ZrCl2 (R-3m) / DFT (r2SCAN) / high-frequency dielectric constant ε_∞ (r2SCAN): 8.97
Si(HPO3)2 (P-3) / DFT (r2SCAN) / high-frequency dielectric constant ε_∞ (r2SCAN): 2.68
Sr(HSeO3)2 (P-1) / DFT (r2SCAN) / high-frequency dielectric constant ε_∞ (r2SCAN): 2.95
Ca3GeO4Cl2 (Pnma) / DFT (r2SCAN) / high-frequency dielectric constant ε_∞ (r2SCAN): 3.04
BaWS4 (I-4) / DFT (r2SCAN) / high-frequency dielectric constant ε_∞ (r2SCAN): 6.23
PbI2 (Pmmn) / DFT (r2SCAN) / high-frequency dielectric constant ε_∞ (r2SCAN): 5.88; vs measured: PbI2 (2H, P-3m1): electronic permittivity = 6.1 (in the basal plane)
NaInO2 (I41/amd) / DFT (r2SCAN) / high-frequency dielectric constant ε_∞ (r2SCAN): 4.00
LiMgH3 (R3c) / DFT (r2SCAN) / high-frequency dielectric constant ε_∞ (r2SCAN): 3.61
Rb2Sn2O3 (R-3m) / DFT (r2SCAN) / high-frequency dielectric constant ε_∞ (r2SCAN): 4.53
Cs3Pb2F11 (I4/mmm) / DFT (r2SCAN) / high-frequency dielectric constant ε_∞ (r2SCAN): 2.12
Li2ZnO2 (P-4m2) / DFT (r2SCAN) / high-frequency dielectric constant ε_∞ (r2SCAN): 3.32
VO(AsO4) (P4/n) / DFT (r2SCAN) / high-frequency dielectric constant ε_∞ (r2SCAN): 4.45
CsAlSe2 (C2/c) / DFT (r2SCAN) / high-frequency dielectric constant ε_∞ (r2SCAN): 3.63
Zn4S3 (P-43m) / DFT (r2SCAN) / high-frequency dielectric constant ε_∞ (r2SCAN): 10.18
MgTeF6 (R-3) / DFT (r2SCAN) / high-frequency dielectric constant ε_∞ (r2SCAN): 2.41
farringtonite Mg3(PO4)2 (P21/c) / DFT (r2SCAN) / high-frequency dielectric constant ε_∞ (r2SCAN): 2.39